Calculated properties

Crystal	Space group	System	Theory	Remark	Lattice contribution to the thermal conductivity at 300 K with 1 × 10¹⁷ defects per cm³ [W/(m K)]	Phonon thermal conductivity at 300 K and a defect density of 1 × 10¹⁸ cm⁻³ [W/(m K)]	300 K lattice thermal conductivity at a defect density of 1E19 cm-3 [W/(m K)]	Phonon thermal conductivity at 300 K and a defect density of 1 × 10²⁰ cm⁻³ [W/(m K)]
4H-SiC	P63mc	Pd on Si's site, 4H polytype, hexagonal (h) Si site, charge -1, 3 unpaired electrons, no free-carrier scattering, averaged over directions	PBEsol (partly with r²SCAN force constants) + T-matrix and Boltzmann transport	the same calculation in r2SCAN missed its lab check on dopants that give free carriers; the defect's scattering is probably a little low; leaves out scattering by the defect's spin or reorientation; from a small supercell, whose images affect the defect strongly	419	385	298	153